First-principles data

Formula; Symmetry; Case; Theory; Remark; Result
(10-11) AlB2-type magnesium diboride surface; P6/mmm; 6.3 Å thick layer; rMS-RPBEl; doubtful: it includes the strain energy of another functional's geometry; surface energy γ 1.9 J m⁻²
AgRuO4; C2/c; neutral V(Ru) center, 24-atom supercell; PBEsol+DMFT; -; "largest persistent d-electron local moment in the paramagnet 0.171 Bohr magnetons; maximum equal-time d-shell moment 1.668 Bohr magnetons"